DFT results

aluminum substituted on the hafnium site at the 180° domain wall on (010) in ferroelectric Pca2_1 Hf0.5Zr0.5O2, tetragonal pattern preserved, polar layers aligned, layered cation order alternating along c, ε = -2% biaxial ⊥ polar axis, q = -1, site (0, 0, 0) in the non-polar parent cell, 53 Å² of wall per defect by r2SCAN+rVV10 (remark: not checked against measurements; uncorrected for its images' field, which can attract the wall) -> absolute value of the defect energy difference between the two domains 0.003 eV